Simulation summary

crystal & symmetry & case & functional & remark & total energy with respect to the Pmm2 configuration with 0% unlike-atom pairs [meV/atom] \\
\hline
TiNiPt2AlGa & Pmm2 & Pmm2 order with 50% unlike pairs & r2SCAN+rVV10 & doubtful: it includes the strain energy of another functional's geometry & -5.532 \\
Nb₂WReS₈ (niobium tungsten rhenium sulfide) & Pm & - & GFN1-xTB (tight binding) & doubtful: it includes the strain energy of another functional's geometry & -91.07 \\